Calculated properties

## amorphous Ga2O3, O atom (neighbours Ga at 1.82 Å (which has 4 O), Ga at 1.85 Å (3 O), Ga at 2.18 Å (5 O); 2.17 Å from the defect) at an O vacancy holding one H (charge 0; as H on metal; the missing O was bonded to 3 Ga; nearest metals Ga at 2.2 Å, Ga at 2.4 Å, Ga at 2.6 Å, Ga at 3.1 Å and Ga at 3.3 Å)
LAK on r2SCAN geometries results
remark: not checked against measurements; a learned potential made the glass; this form is never the stable one in HSE06
isotropic ¹⁷O hyperfine coupling: -49.4 MHz
principal ¹⁷O hyperfine value (smallest in size): -38.4 MHz
principal ¹⁷O hyperfine value (middle in size): -39.5 MHz
principal ¹⁷O hyperfine value (largest in size): -70.2 MHz

## silyl-transfer reaction MoOCl3 + Si2H6 → MoO(SiH3)Cl2 + SiH3Cl in the gas phase
CCSD(T)//ωB97X-D3(BJ) results
remark: not checked against measurements
reaction enthalpy at 298 K: -34.1 kJ/mol

## In-Ga-Zn oxide (amorphous, 1:3:2 metal atomic ratio), Zn atom (neighbours O at 1.94, 1.97, 2.09 and 2.49 Å; nearest metal In at 2.92 Å; 2.02 Å from the defect) at an O vacancy (charge +1; the missing O was bonded to 1 In, 1 Ga and 1 Zn; nearest metals Ga at 1.7 Å, Zn at 2.0 Å, In at 2.5 Å, Ga at 3.1 Å and In at 3.5 Å)
LAK on r2SCAN geometries results
remark: a learned potential made the glass; this form is never the stable one in HSE06
net s spin on the atom (in its PAW sphere): 0.019 electrons
net p spin on the atom (in its PAW sphere): 0.034 electrons
net d spin on the atom (in its PAW sphere): 0.014 electrons

## bare Pt(111), reaction MoCl5 → MoCl4* + Cl* at a full inhibitor layer of ethanol (bound by EtOH → C2H5O* + ½ H2; 4.2 per nm²), less one molecule per cell,, 1.67 nm² cell
rev-vdW-DF2//r2SCAN+rVV10 results
remark: not checked against measurements; the inhibitors move aside, over an unknown barrier
reaction energy (from the separated reactants to the adsorbed products): -1.15 eV

## O-site N complexed with added H near the boundary between amorphous Al2O3 and the (001) face of bixbyite In2O3, 2.5 Å inside the bixbyite In2O3 layer, measured from interface 1
TASK results
remark: one site in one model; the passivant doesn't stay bonded at the defect; its depth differs with its charge; the same calculation in HSE06 missed its lab check
transition level above valence band of bixbyite In2O3 (+4/+1): 0.36 eV
transition level above valence band of bixbyite In2O3 (+1/0): 0.35 eV

## intermediate of the gas-phase reaction Al(CH3CH(CH3)O)(CH3)2 + Si(NH2)4 → Al(CH3)2(NH2) + Si(NH2)3(OCH(CH3)2), singlet, with both the old and the new bonds; second reactant: a molecular model of an amino group; surface modeled: silicon nitride
ωB97X-D3(BJ) results
Al-O distance (bond that the reaction breaks): 1.86 Å
Al-O Mayer bond order (bond that the reaction breaks): 0.58
Si-N distance (bond that the reaction breaks): 2.03 Å
Si-N Mayer bond order (bond that the reaction breaks): 0.70
Al-N distance (bond that the reaction forms): 1.91 Å
Al-N Mayer bond order (bond that the reaction forms): 0.72

## AlAs in F-43m, antiphase boundary on (110), after sliding sideways from the ideal structure, under 2% compressive biaxial strain in the plane, repeated every 30 Å
TASK on r2SCAN geometries results
remark: not checked against measurements
theoretical band gap without the fault: 2.150 eV

## Y-doped wurtzite Al0.83Sc0.17N with Y on 16.7% of cation sites, cell and ions relaxed to zero stress, single Al32Sc8Y8N48 SQS cell
r2SCAN+rVV10 results
effective coordination number of Al: 3.9
mean bond length of Al: 1.915 Å
effective coordination number of Y: 4.0
mean bond length of Y: 2.211 Å
effective coordination number of Sc: 4.0
mean bond length of Sc: 2.090 Å

## Al in Fm-3m, no. 225, sheared along [100] on (001), cell otherwise free to relax
r2SCAN results
stiffness of the softest long-wavelength acoustic wave (at 10.5% shear strain): 22.5 GPa
stiffness of the softest long-wavelength acoustic wave (at 14% shear strain): 9.1 GPa

## CHOH/δ-Ni2Si(100) (Ni-terminated, axes b < a < c)
rev-vdW-DF2 results
remark: this method missed its lab check
formation energy (against CH4(g), H2O(g) and H2(g)): 1.60 eV

## surface reaction Al(C2H5)3Br(ads) + ScBr2(ads) → Al(C2H5)2Br(ads) + Sc(C2H5)Br2(ads) on Al/Sc-terminated Al3Sc(111)
RPBE//rev-vdW-DF2 results
remark: the saddle is only one stage's, and another may be higher; DFT didn't follow the whole path
activation barrier from the separately adsorbed reactants: 0.39 eV

## gaseous GaCl2, name: gallium dichloride
ωB97M-V//ωB97X-D3(BJ) results
Ga 4s share of the extra electron's orbital in the relaxed anion: 43 %
Cl 3p share of the extra electron's orbital in the relaxed anion: 40 %
Ga 4p share of the extra electron's orbital in the relaxed anion: 14 %
root-mean-square radius of the extra electron's orbital in the relaxed anion: 2.1 Å